{"compound": "trigonal FeBaS2O8", "space_group": "P-3m1, trigonal", "method": "DFT-HSE06", "calculated bandgap energy [eV]": 3.85}
{"compound": "tetragonal NbSbTe", "space_group": "P4/nmm, tetragonal", "method": "DFT-PBEsol", "calculated bandgap energy [eV]": 0.00}
{"compound": "monoclinic Cu2PdF5", "space_group": "C2/m, monoclinic", "method": "DFT-HSE06", "calculated bandgap energy [eV]": 0.00}
{"compound": "tetragonal Sn2AuPdAg2", "space_group": "P4/nmm, tetragonal", "method": "DFT-HSE06", "calculated bandgap energy [eV]": 0.00}
{"compound": "C40 TiSi2", "system": "+2% biaxial strain in the (10-10) plane", "method": "DFT (LDA)", "calculated bandgap energy [eV]": 0.00, "lab value": "unstrained TiSi2 (ε): band gap = 0 eV (metallic, no gap)"}
{"compound": "rhombohedral Ga4Sb3As7", "space_group": "R3, rhombohedral", "method": "DFT-PBEsol", "calculated bandgap energy [eV]": 0.00}
{"compound": "Mg3HfTi2Ag6", "space_group": "Cmmm", "system": "-2% uniaxial strain along [100]", "method": "HISS", "calculated bandgap energy [eV]": 0.00}
{"compound": "PbCdSSe", "space_group": "R-3m", "system": "on the lattice of PbHgSSe", "method": "DFT-PBEsol", "calculated bandgap energy [eV]": 0.43}
{"compound": "rhombohedral Cu3Se2", "space_group": "R32, rhombohedral", "system": "at 4 GPa", "method": "HISS", "calculated bandgap energy [eV]": 0.00}
{"compound": "4Hb-TaS2", "system": "+1.5% biaxial strain in the (0001) plane, other dimensions held", "method": "HSE06+D3(BJ)", "calculated bandgap energy [eV]": 0.00}
{"compound": "tetragonal CoNi6Si7", "space_group": "P4/mmm, tetragonal", "system": "-1.5% biaxial strain in the (100) plane, other dimensions held", "method": "DFT-r2SCAN", "calculated bandgap energy [eV]": 0.00}
{"compound": "monoclinic ReVSe4", "space_group": "Cm, monoclinic", "system": "at 4 GPa", "method": "r²SCAN-L", "calculated bandgap energy [eV]": 0.00}